compound & symmetry & system & theory & result \\
\hline
barium molybdenum oxide (Ba$_3$MoO$_6$) & C2/m, #12 & +2% equibiaxial strain in (010), other strain components zero & GGA-PBEsol & E$_{strain}$ 8.931 meV per atom; average in-plane normal stress (+ tensile, − compressive) 4.083 GPa \\
Mg-La-Pd compound Mg$_2$La$_2$Pd & I4/mmm, #139 & - & BEEF-vdW & lowest optical phonon frequency at Γ (imaginary shown as negative) 42.12 1/cm \\